Computed values

Ag-In-Bi compound Ag4InBi (R3, No. 146) by WC → ΔEf 0.0 eV/atom